{"compound": "Y2CoPdGe4", "space_group": "Amm2", "method": "DFT (r2SCAN)", "nearest neighbours (Co–Ge) [Å]": 2.26, "nearest neighbours (Pd–Ge) [Å]": 2.40, "nearest neighbours (Y–Ge) [Å]": 3.05, "nearest neighbours (Y–Pd) [Å]": 3.19}
{"compound": "Sr4Au3Ge", "space_group": "Pmm2", "method": "DFT (r2SCAN)", "nearest neighbours (Au–Ge) [Å]": 2.90, "nearest neighbours (Au–Au) [Å]": 2.91, "nearest neighbours (Sr–Au) [Å]": 3.26}